crystal & space group & system & theory & valence band maximum below the vacuum level [eV] \\
\hline
MoNaO2 & R-3m & (11-20) surface, 5.6 Å film & DFT (r2SCAN) & 1.97 \\